Simulation summary

formula; symmetry; functional; remark; formation energy from the elements [eV/atom]
LaNiAs; I4₁md; MACE-MPA-0 (machine-learned potential); -; -1.07
InGeSbSe₄; R3m; LDA; doubtful: it includes the strain energy of another functional's geometry; -0.31
Li₂SrSnSe₄; I4̄2m; MACE-MPA-0 (machine-learned potential); -; -1.15
B₆P₅N; P6̄2m; r2SCAN+rVV10; -; -0.12
NiAs-type ScTe; P63/mmc; HSE06; doubtful: it includes the strain energy of another functional's geometry; -1.33
Cs3TeO4Cl; P-43m; PBEsol; -; -1.55
GaAl₃N₃P; Amm2; r2SCAN; -; -0.97
Sc3Hf2ZrIr6; C2/m; HSE06; -; -1.13